DFT results

compound & space group & case & theory & result \\
\hline
Pd2Pt2In & C2/c & (112) surface & DFT (r2SCAN) & γ$_{surf}$ 1.4 J/m^2 \\
chromium manganese iron carbide CrMnFeC & Pna2$_{1}$, No. 33 & (201) facet & DFT (r2SCAN) & γ$_{surf}$ 2.4 J/m^2 \\
Sc$_{4}$B$_{3}$Bi & P$\bar{1}$, No. 2 & - & DFT (r2SCAN) & E$_{form}$ -0.7 eV atom⁻¹ \\
scandium niobium carbide ScNb$_{3}$C$_{3}$ & P1, No. 1 & - & DFT (r2SCAN) & E$_{form}$ -0.7 eV atom⁻¹ \\
potassium bismuth sulfide KBiS & R$\bar{3}$m, No. 166 & - & optB86b-vdW & net magnetic moment μ 0.0 μB per atom \\
copper vanadium oxide Cu$_{2}$VO$_{5}$ & Cmcm, No. 63 & - & DFT (r2SCAN) & E$_{form}$ -1.4 eV atom⁻¹ \\
barium nickel titanium oxide BaNi$_{2}$TiO$_{6}$ & C2/m, No. 12 & - & r²SCAN+U & average volume per atom 12 Å³ per atom \\
Nb2AsP & Pmn21 & - & DFT (r2SCAN) & net magnetic moment μ 0.0 μB per atom \\